Computed values

Q: What does r²SCAN+D3(BJ)-ATM give for Sr₃Sc₂O₅S (P4/mmm)?
A: The CBM effective mass is 0.66 mₑ.

Q: What does HSE06 give for Cu3Au-type NbIr₃ (uniaxial [110] strain of +3%, laterally clamped)?
A: The computed band-gap energy is 0.0 eV.

Q: What does r2SCAN give for Ti₃WAl₄ (C2/m)?
A: The calculated density is 5.762 g cm⁻³, the average nearest-neighbour interatomic distance is 2.755 Å, the a is 9.881 Å, the b-axis lattice constant is 5.541 Å, the unit-cell parameter c is 4.928 Å and the cell angle beta (conventional cell) is 111.6 deg.

Task: estimate the PBEsol result for InGaAl₂N₄ (Cm).
Answer: static ε_r 10